CaCdF4 (I41/amd) / PBEsol (remark: without LO-TO splitting) / highest phonon wavenumber at q = 0 (without LO–TO splitting) 390 cm^-1
Ca2PAt (R-3m) / PBEsol / direction-averaged optical dielectric constant 6.710 / mean long-wavelength refractive index 2.590 / signed birefringence (n_ε − n_ω) -0.051
Ti6InBi (P-6m2) / r2SCAN / atomic volume 18.3 Å³/atom
ordered Mg0.25Cd0.25Zn0.5Se0.5S0.5 (C2), under biaxial strain of -2.25% in the (001) plane, other dimensions fixed / PBEsol (remark: without LO-TO splitting) / highest phonon wavenumber at q = 0 (without LO–TO splitting) 385 cm^-1
SrCaAu2Zn (Imm2) / r2SCAN / atomic volume 24.5 Å³/atom
In2SiGeO7 (P2_1) / r²SCAN+D3(BJ) / ΔE_f -2.20 eV/atom
KScO2 (R3m) / RS-DDH / calculated energy gap 6.41 eV
Ti4AuSnC2 (P-6m2) / rVV10 / atomic volume 14.8 Å³/atom
Mg2AsPSe6 (R3) / DD-RSH-CAM / calculated energy gap 2.97 eV
KCN (potassium cyanide) (Pnma) / HISS / calculated energy gap 7.63 eV
Li2BeS2 (Ibam) / r2SCAN (remark: doubtful) / hole effective mass (harmonic mean over directions) 0.857 m₀
MgAlBF8 (Cm) / rVV10 / ΔE_f -3.35 eV/atom